## gallium(II) sulfide [#166], substitutional Mo impurity at the Ga site, 1 in 14
PET-OMat-S+D3(BJ) (machine-learned potential) results
substitution energy: 2.84 eV

## MoIr3 [#194], substitutional Ag impurity at the Mo site, 1 in 6
r2SCAN meta-GGA results
substitution energy: 2.58 eV

## RuAl6 [#63], substitutional Ge impurity at the Ru site, 1 in 4
DFT (PBEsol) results
substitution energy: 3.79 eV

## Zn4S2SeTe [#6], substitutional P impurity at the S site (site 1 of 2), under -2.4% of biaxial strain in the (001) plane ({10-10} on the underlying hexagonal axes), 1 in 8
DFT (PBEsol) results
substitution energy: 1.71 eV

## Ca3Cu2 [#127], substitutional Zn impurity at the Cu site, 1 in 12
HSE06 hybrid DFT results
substitution energy: -0.26 eV

## geikielite (magnesium titanate) [#148], substitutional Co impurity at the Ti site, 1 in 8
HSE06 hybrid DFT results
substitution energy: 7.99 eV

## ordered Hg0.5Zn0.5S [#33], substitutional As impurity at the S site (site 1 of 2), 1 in 16
MS0 results
remark: doubtful: it includes the strain energy of another functional's geometry
substitution energy: 1.91 eV

## L10 NiPt [#123], substitutional Mo impurity at the Ni site, 1 in 16
r2SCAN meta-GGA results
substitution energy: -0.45 eV

## scandium oxyfluoride [#62], substitutional S impurity at the O site, 1 in 16
r2SCAN+rVV10 results
remark: doubtful: the cell isn't fully relaxed
substitution energy: 4.88 eV

## MgSc2Au4Al [#166], substitutional Li impurity at the Mg site, 1 in 4
SevenNet-l3i5 (machine-learned potential) results
substitution energy: 0.27 eV

## Cs2LiBi [#63], substitutional As impurity at the Bi site, 1 in 8
HSE06 hybrid DFT results
substitution energy: 0.10 eV

## Ni4AuAl3 [#123], substitutional In impurity at the Al site (site 1 of 3), 1 in 12
HSE06 hybrid DFT results
substitution energy: 1.72 eV